Q: What does DFT-r2SCAN give for an O atom (bonded to 2 In and 1 Ga; 2.95 Å from the defect) at interstitial H (charge -1; as a hydroxyl; nearest metals Ga at 2.4 Å, Zn at 2.7 Å, In at 2.7 Å, In at 2.9 Å and Ga at 2.9 Å) in a-InGaZnO4 at a low density of 4.75 g/cm³ (remark: not checked against measurements; a learned potential made the glass; it may ionize in a larger cell; metals trap two of the electrons, and in HSE06 such forms are almost never as stable as charge +1; without the cell's charged background, about 0.2 eV higher per unit of positive charge; with the core hole its sign may differ)?
A: The initial-state O 1s core-level binding energy shift relative to the O average in the defect-free film is -0.27 eV and the initial-state O 1s core-level shift (CLS) from the same atom's binding energy in the pristine structure is -0.36 eV.